Calculations on Cd2Zn4S3Se3 in Cm, no. 8 with SOGGA11-X yield a calculated electronic band gap of 4.0 eV. Calculations on Hg5S2Se3 in Cm with HSE06 yield a calculated electronic band gap of 0.0 eV. Calculations on the In2GaAlSe6(0 0 1) surface in C2/c, no. 15 (10.5 Å film) with HSE06 yield a calculated electronic band gap of 2.3 eV. Calculations on V5MoMn4 in P4/mmm, no. 123 with HISS yield a calculated electronic band gap of 0.0 eV. With HSE06, we obtain for TaNbMoMn in P4mm, no. 99 a calculated electronic band gap of 0.0 eV. With PBEsol+DMFT, we obtain for the (110) surface of Zr3Ti2Ag in P4/mmm (4.3 Å film) a calculated electronic band gap of 0.0 eV. Calculations on zircon-type YAsO4 in I41/amd with PBE0 yield a calculated electronic band gap of 6.5 eV. With HSE06+D3(BJ), we obtain for a 2D sheet of ScSbSe2Te in Cm, no. 8 (3 layers) a calculated electronic band gap of 0.0 eV. With HSE06, we obtain for the Y2Cu2O5(0 1 0) surface in C2/m, no. 12 (7.8 Å film) a calculated electronic band gap of 0.5 eV. With BEEF-vdW, we obtain for a (100)-cut slab of TaW4Mo4 (about 10 Å thick (on the ordered crystal's own axes), with Nb for the outermost Mo) a calculated electronic band gap of 0.0 eV. With HISS, we obtain for the L12 MnNi3(3 1 1) surface (6.3 Å film) a calculated electronic band gap of 0.0 eV. Measurements on bulk MnNi3 (ordered fcc, Pm-3m) find a band gap of 0 eV (metallic, no gap). Calculations on the (11-20) surface of Li2ZrF6 in P-31m (5.0 Å film) with HSE06 yield a calculated electronic band gap of 8.7 eV.